First-principles data

Formula  System  Functional  Remark  Isotropic part of the ⁷⁵As hyperfine interaction [MHz]  b(⁷⁵As) (anisotropic hf term, A∥ = a + 2b) [MHz]
ZB gallium arsenide  arsenic vacancy adjacent to substitutional zinc on the gallium site, charge +1, spin 1/2, about Cs symmetry, nucleus: As with 4 Ga at 2.45 to 2.47 Å, 2.45 Å from the atom with the most spin  r2SCAN on HSE06 geometries  this charge is never the stable one; the isotropic part lacks core polarization; in a test radical the isotropic part was over 25% off the all-electron value  44.1  15.4